Task: estimate the r2SCAN result for MgCu(110) surface (P4mm) (4.4 Å thick film).
Answer: work function φ 3.71 eV

Q: What does r2SCAN give for a (100)-oriented slab of Al₂Cu (~9 Å thick, outermost Al replaced by Ir)?
A: The work function φ is 4.96 eV.

Q: What does LDA give for the (001) surface of Ni3Al4 (C2/m) (4.5 Å film)?
A: The work function φ is 4.34 eV.

Q: What does WC give for zinc-blende gallium bismuthide(110) surface (11.4 Å thick film)?
A: The work function φ is 3.95 eV.

Task: estimate the PBE result for CoFe(001) surface (Imma) (12.1 Å thick film).
Answer: work function φ 4.87 eV

Q: What does r2SCAN give for beta-gold monoselenide(010) surface (5.6 Å thick film)?
A: The work function φ is 4.85 eV.

Task: estimate the LDA result for CaGe(001) surface (Cmcm) (11.8 Å thick film).
Answer: work function φ 3.69 eV

Measurements on VO2 (P21/c) find a work function of 4.81 eV.
Task: estimate the PBEsol result for rutile vanadium dioxide(100) surface (11.3 Å thick film).
Answer: work function φ 5.74 eV